First-principles data

Within r²SCAN, a Na-on-Mg substitution (NaMg) in MgK2C2O6 (R-3m, #166) (1/4 substitution) (remark: doubtful: the moment doesn't fit the electron count, so bands are partly filled on this k-mesh) is found to have a net spin magnetic moment per cell of 0.776 μ_B and a maximum site-projected spin moment of 0.029 μ_B.

An As-on-N substitution (AsN) (site 1 of 2) in β-chromium heminitride (doped with 11.1% arsenic) was studied in M11-L, where its density of electronic states g(E) within roughly 0.4 eV on either side of the Fermi level equals 0.827 states/eV per atom.

Within GGA-PBEsol, the (0001) face of intermetallic Nb2Co3Zn2 (R-3m, #166) (thickness t = 6.3 Å) is found to have a total magnetic moment per atom of 0.00 Bohr magnetons per atom.

A 2D slab of Pt3TeS4Se (R3, #146) (2L) was studied in rVV10 (remark: doubtful), where its CBM depth below vacuum equals 4.34 eV.